| Compound | Space group | Case | Functional | Remark | Result | lab value |
|---|---|---|---|---|---|---|
| AlTi2V2N3 | P63/mmc | - | DFT-r2SCAN | - | modulus of rigidity (G) 153 GPa; E 370 GPa | - |
| rock-salt ScBi | Fm-3m, #225 | - | r²SCAN+rVV10 | - | density ρ 7.88 g cm⁻³; cohesive energy of the solid 4.24 eV per atom; N(EF) 0.155 per eV per atom | - |
| orthorhombic BeAl2SiN4 (110) | Pmn21, #31 | - | DFT-r2SCAN | - | surface energy γ 2.15 J m⁻² | - |
| tetragonal Mn3Al5 | P4/mmm, #123 | - | DFT-r2SCAN | - | density ρ 4.37 g cm⁻³; E_hull (compound itself excluded from the hull) 47 meV atom⁻¹; cohesive energy of the solid 3.69 eV per atom; N(EF) 0.32 per eV per atom | - |
| TiVH4 | R-3m | - | DFT-PBEsol | - | bulk modulus B0 169 GPa | - |
| LiGaSnSe4 | I-4 | - | DFT-HSE06 | - | calculated direct band gap 2.30 eV | - |
| monoclinic CaLaCoNbO6 | Pc, #7 | - | DFT-HSE06 | - | calculated band-gap energy 3.78 eV | - |
| hexagonal Fe3Ir (0001) | P-6m2, #187 | - | DFT-r2SCAN | - | surface energy γ 2.15 J m⁻² | - |
| monoclinic Ag3V4O12 | C2, #5 | - | r²SCAN+U | - | density ρ 4.34 g cm⁻³; E_hull (compound itself excluded from the hull) 27 meV atom⁻¹; N(EF) 0.30 per eV per atom | - |
| monoclinic SiSe2 | P21/c, #14 | - | DFT-HSE06 | - | calculated band-gap energy 3.25 eV | SiSe2 (phase not stated): band gap 2.4 eV |
| L12 MnZn3 | Pm-3m, #221 | double counting: fixed, bands: r2scan, kelvin: 600 | r²SCAN+DMFT at 600 K with a fixed double counting | - | spectral weight on magnetic ions normalised to the total at the poorer edge of the DMFT energy gap, assigned 0 if there is no gap or a broad band sets it 0.00 % | - |
| orthorhombic ordered V5Ge1.5Si1.5 | Fmm2, #42 | - | DFT-r2SCAN | - | net spin moment 0.00 Bohr magnetons per atom | - |
| hexagonal HgTi3N2 | P63/mmc, #194 | - | DFT-r2SCAN | - | calculated band-gap energy 0.00 eV | - |
| orthorhombic CaFe6Ga6 | Immm, #71 | - | DFT-r2SCAN | - | modulus of rigidity (G) 68 GPa; E 169 GPa | - |
| Ag3BiO4 | P63/mmc | - | DFT-r2SCAN | - | cell volume per atom 16.0 Å³/atom | - |
| tetragonal BiFeO4 | I41md, #109 | - | r²SCAN+U | - | density ρ 7.49 g cm⁻³; E_hull (compound itself excluded from the hull) 43 meV atom⁻¹ | - |
| orthorhombic Na3AlAs2 | Ibam, #72 | - | DFT-HSE06 | - | calculated direct band gap 1.75 eV | - |
| monoclinic SrMoF6 | C2/m, #12 | - | derived from the RPA on the spins' coupling (on r²SCAN+U's orbitals) | too small to rank the orders | ΔE_RPA = E(FM) − E(lowest antiparallel order) 0.2 meV per magnetic atom | - |
| tetragonal ordered Cd0.5Zn0.5Te | P-4m2, #115 | - | r²SCAN+rVV10 | - | net spin moment 0.00 Bohr magnetons per atom | - |
| orthorhombic RaSi | Cmcm, #63 | - | DFT-r2SCAN | - | cell volume per atom 34.0 Å³/atom | - |
| liberite (Li2BeSiO4) | - | ion: Li, by: vacancy, directions: 1 | a learned potential (on structures that it relaxed and DFT didn't) | - | Li vacancy migration barrier along the lowest-energy path (machine-learning potential) 0.48 eV | - |
| tetragonal SrIr2GaSi (112) | P4/nmm, #129 | - | DFT-r2SCAN | - | surface energy γ 1.30 J m⁻² | - |
| cubic K2SeBr6 | Fm-3m, #225 | - | r²SCAN+rVV10 | - | bulk modulus B0 19 GPa | bulk modulus 16.7 GPa |
| cubic YCu3Ti4O12 | Im-3, #204 | - | DFT-r2SCAN | the magnetic order is undecided | largest local moment 0.49 μB; spontaneous magnetization 0.11 T; Fermi-level spin polarization magnitude 100 %; energy of the lowest non-ferromagnetic order relative to the ferromagnetic state 2 meV per magnetic atom | - |